GeSi3O8 (space group P312) (P312 order with 50% unlike pairs) was studied in DFT (PBEsol), where its ΔE vs. P3 order equals 0.071 meV per atom.